Simulation summary

FeRhCoSi in F-43m
functional: HISS
remark: doubtful: the cell is unstable against strain in DFT
shear modulus (Hill average): 106.9 GPa
Young's modulus (Hill average): 275.7 GPa
elastic constant C11: 326.9 GPa
elastic constant C12: 164.2 GPa
elastic constant C44: 128.4 GPa
Poisson's ratio (Hill average): 0.290